Simulation summary

Within DFT (r2SCAN), a Zn atom (bonded to 4 O at 1.92 to 2.06 Å) in amorphous In-Zn oxide (In:Zn = 1:1) (defect-free, quenched sample 6) (remark: such values missed their lab check; a learned potential made the glass) is found to have a nuclear quadrupole coupling constant C_Q of ⁶⁷Zn of 21.0 MHz and an asymmetry parameter of the nuclear quadrupole interaction of 0.54. A Zn atom (bonded to 4 O; 3.67 Å from the defect) at an O vacancy (charge 0; the missing O was bonded to 1 In and 3 Zn; nearest metals Zn at 1.5 Å, Zn at 1.6 Å, Zn at 1.6 Å, In at 2.4 Å and Zn at 3.6 Å) in In-Ga-Zn oxide (amorphous, 1:1:4 metal atomic ratio) was studied in HSE06 on r2SCAN geometries (remark: such values missed their lab check; a learned potential made the glass), where its nuclear quadrupole coupling constant C_Q of ⁶⁷Zn equals 15.1 MHz. Within DFT (r2SCAN), a Zn atom (bonded to 3 O; to 4 O without the defect; 3.00 Å from the defect) at interstitial H (charge -1; as H on metal; nearest metals Zn at 1.6 Å, Zn at 1.8 Å, Zn at 3.0 Å, Zn at 3.0 Å and Zn at 3.2 Å) in amorphous Ga-Zn-O with Ga:Zn = 1:5 (remark: such values missed their lab check; a learned potential made the glass; usually not the lowest form at this charge) is found to have a nuclear quadrupole coupling constant C_Q of ⁶⁷Zn of 50.3 MHz and an asymmetry parameter of the nuclear quadrupole interaction of 0.22. A Zn atom (bonded to 4 O; 3.40 Å from the defect) at an O vacancy holding one H (charge -1; as H on metal; the missing O was bonded to 1 In and 3 Zn; nearest metals Zn at 1.5 Å, Zn at 1.9 Å, In at 2.2 Å, Zn at 2.7 Å and Zn at 2.9 Å) in amorphous In-Zn-O with In:Zn = 1:3 was studied in DFT (r2SCAN) (remark: such values missed their lab check; a learned potential made the glass; it may ionize in a larger cell; metals trap two of the electrons, and in HSE06 such forms are almost never as stable as charge +1), where its nuclear quadrupole coupling constant C_Q of ⁶⁷Zn equals -15.7 MHz and its asymmetry parameter of the nuclear quadrupole interaction equals 0.52.